| compound | symmetry | system | theory | remark | electron work function [eV] |
|---|---|---|---|---|---|
| GaIr2W | - | (110) film, ca. 10 Å thick, outermost gallium exchanged for indium | DFT-HSE06 | - | 4.59 |
| Ta2S | P4/nmm | sheet, 1 layer | rVV10 | - | 3.96 |
| Sn3RhCa3 | #12 | (110) facet, 8.4 Å thick film | r2SCAN+rVV10 | - | 2.56 |
| Co3Pt4Ni2 | C2/m | (001) surface, 15.0 Å film | DFT-r2SCAN | - | 4.49 |
| Ga6Co5Fe | #71 | (001) facet, 18.1 Å thick film | DFT-PBEsol | - | 4.96 |
| CoCrB | #69 | (110) facet, 3.5 Å thick film | PBEsol+SOC | doubtful | 4.25 |
| HfVS2Se2 | Pm | sheet, 1 layer | rVV10 | doubtful | 5.77 |
| TaWN | P4/nmm | (100) surface, 9.2 Å film | DFT-PBEsol | - | 4.04 |
| TaCr2MnO8 | - | (010) film, approximately 10 Å thick, indexed in the ordered unit cell, with S on the outermost O sites | DFT-PBEsol | doubtful: the cells may differ in a second way, such as a distortion that only some of them made, so their differences needn't come from the stated change | 5.57 |
| ScTi3 | Cmcm | (001) surface, 4.7 Å film | DFT-r2SCAN | - | 3.79 |
| Al2Th2C3 | #58 | (010) facet, 17.3 Å thick film | r2SCAN+SOC | - | 3.03 |
| Ga3Pd2RhSc3 | #189 | (10-10) facet, 12.6 Å thick film | DFT-PBEsol | - | 3.94 |
| Al3AgCo2 | #123 | (110) facet, 6.0 Å thick film | DFT-HSE06 | - | 4.61 |
| MgZrZn2 | P4/mmm | (110) surface, 8.7 Å film | DFT-PBEsol | - | 3.87 |
| Al3CuSc2YGe2 | #38 | (010) facet, 11.8 Å thick film | vdW-DF | - | 3.14 |
| Ag2Au2Mg3 | #166 | (0001) facet, 6.7 Å thick film | DFT-HSE06 | doubtful | 3.74 |